Computed values

At the ωB97X-D3(BJ) level, gaseous CuCl(PF3) (name: chloro(trifluorophosphine)copper) shows a distance between Cu and Cl of 2.087 Å, a distance between Cu and P of 2.129 Å and a Cl-Cu-P bond angle of 180 °.